Calculated properties

B1 N1, free-standing 2D crystal by r2SCANh => conduction band minimum below the vacuum level 0.68 eV
Hf3Zr (space group P-6m2) by PET-OMat-S (machine-learned potential) (remark: without LO-TO splitting) => maximum zone-center phonon frequency (no LO-TO splitting) 127 cm-1
C1 Ge1 Si2(11-20) surface (space group P3m1), t_film = 3.5 Å by DFT (LDA) (remark: doubtful: it includes the strain energy of another functional's geometry) => specific surface energy 0.54 J m-2
MoW5 (space group Cmmm), (010) surface, 13.5 Å film by EAM (force field) => specific surface energy 2.62 J m-2
Bi2 Ni1 Pd1 (space group P-3m1) by DFT-PBEsol => bulk modulus B 102 GPa
CaLaAlO4 (space group I4mm), neutral Ca vacancy, 35-atom cell by rSCAN (remark: doubtful) => total spin moment m_s of the cell 2 μB
As1 Ga1 In1 Sb1(11-20) surface (space group R3m), t_film = 8.8 Å by DFT-PBE => specific surface energy 0.28 J m-2
Co1 Mo1 Si1 (space group Pnma) by DFT-PBEsol => electronic density of states near the Fermi level (within about 0.4 eV) 0.827 states/eV per atom
MnFe2Pd3Ni6 (space group Pm) by DFT-PBEsol => average nearest-neighbor distance around Fe (CN = 12) 2.550 Å
rocksalt SnAs (space group Fm-3m), Sb atom occupying an As lattice site (SbAs), x_Sb = 12.5% by RPBE (remark: doubtful) => electronic density of states near the Fermi level (within about 0.4 eV) 0.415 states/eV per atom
C2 Si1 Ta1 (space group P63mc), Cr atom occupying a Ta lattice site (CrTa), on 1 of 8 sublattice sites by DFT-PBE => ΔE_sub 0.60 eV
C2 Hf1 Zr1(11-20) surface (space group R-3m), t_film = 8.2 Å by DFT-PBEsol => work function φ 3.69 eV
N2 Pb1 Si1 (space group P3m1) by DFT (LDA) => calculated minimum direct band gap 1.217 eV
O4 Ru1 W1(010) surface (space group Cmmm), t_film = 13.7 Å by vdW-DF-C09 => work function φ 5.38 eV
Nb2AlC MAX phase (space group P63/mmc), neutral Nb interstitial, 32-atom cell, from the pure elements by DFT-PBEsol => formation energy 3.26 eV
B1 Ta2 (space group Pbcn) by PET-OMat-S (machine-learned potential) => lowest optical phonon frequency at Γ (imaginary shown as negative) 58.35 cm-1
RuCoAl2 (space group P4/mmm), neutral Al-on-Co antisite, 32-atom cell by DFT-PBEsol => electronic density of states near the Fermi level (within about 0.4 eV) 0.534 states/eV per atom
Co1 Fe3 Rh4 Sc4 (space group P2/m) by PET-OMat-S (machine-learned potential) => bulk modulus B 116 GPa
As4 Ga5 P1(11-20) surface (space group R3m), t_film = 7.9 Å by DFT (LDA) => conduction band minimum below the vacuum level 4.13 eV
Al2 As3 Ga3 Sb2 (space group R3m) by DFT-PBEsol => a-axis lattice constant 4.144 Å, cell length c 50.86 Å, volumetric mass density 4.818 g/cm³, mean nearest-neighbour distance 2.495 Å, minimum nearest-neighbour distance 2.447 Å
Al1 Cu2 Ga1 O4 (space group P-3m1), neutral Ga antisite on the Cu site (GaCu), relative to the pure elements, supercell of 32 atoms by MACE-MPA-0 (machine-learned potential) => formation energy 0.03 eV
Ge1 Ni4 Si1(100) surface (space group Pmn21), t_film = 7.5 Å by PET-OMat-S (machine-learned potential) => specific surface energy 1.74 J m-2
tetragonal WO3 (space group P4/ncc), N atom occupying an O lattice site (NO) (next to 1 W), x_N = 8.33% by DFT-r2SCAN => a-axis lattice constant 5.272 Å, cell length c 7.927 Å, ⟨d_NN⟩ at the dopant site 1.807 Å, ΔV/V (per-atom volumes) 1.287 %
Cl2 Hf1 P2 Zr1 (space group Pm), free-standing 2D crystal, 1 layer thick by HSE06@PBE (remark: doubtful) => valence band maximum below the vacuum level 7.02 eV